tetragonal NbWAl6 (space group P4/mmm) was studied in GGA-PBEsol (remark: doubtful), where its density of states within about 0.4 eV of the Fermi level equals 0.374 states/eV per atom.
A freestanding sheet of orthorhombic BN (space group Fmm2) (5 layers) was studied in rev-vdW-DF2, where its ionization energy equals 5.86 eV.
rhombohedral ordered InSe0.5S0.5 (space group R3m) was studied in PBE+D3(BJ), where its lattice constant a equals 3.960 Å and its lattice constant c equals 24.54 Å.
tetragonal ordered In0.125Ga0.625Al0.25P (space group I-4) was studied in revPBE+D3(BJ) (remark: doubtful: it includes the strain energy of another functional's geometry), where its formation energy equals -0.37 eV per atom.
A neutral vacancy on the selenium sublattice (V_Se) (site 3 of 3) in trigonal ordered MoSe1.5Te0.5 (space group P3m1) (24-atom cell) was studied in PBE+D3(BJ), where its net spin moment of the cell equals 0.026 μB and its largest spin moment on one atom equals 0.008 μB.
Within GGA-PBE, monoclinic IrRu (space group C2/m) (remark: doubtful: it includes the strain energy of another functional's geometry) is found to have an energy of mixing from Ru and Ir in the P63/mmc structure of -82.41 meV/atom.
trigonal CaAl2Si2 (space group P-3m1) was studied in PBE+D4, where its density of states within about 0.2 eV of the Fermi level equals 0.135 states/eV per atom.
Within PBE+D3(BJ), monoclinic ordered W0.5Mo0.5S1.75Se0.25 (space group Pm) (remark: doubtful) is found to have an electron effective mass of 0.58 electron masses.
Within PBE+D3(BJ), monoclinic W3S5Te (space group Cm) is found to have a calculated band gap of 0.72 eV.
Gallium incorporated on the zinc sublattice (Ga_Zn) in tetragonal NaZnSb (space group P4/nmm) (1 in 8) was studied in GGA-PBEsol, where its substitution energy equals 0.16 eV.
A neutral arsenic-on-phosphorus antisite defect (As_P) (site 3 of 3) in tetragonal Al6P5As (space group P-4m2) (48-atom cell) was studied in GGA-PBEsol, where its mean outward shift of the defect site's first shell of neighbours equals 0.059 Å and its largest shift of a host atom equals 0.060 Å.
tetragonal ordered InP0.6As0.4 (space group I-4m2) was studied in SevenNet-0 (machine-learned potential), where its volume equals 27.5 Å³ per atom.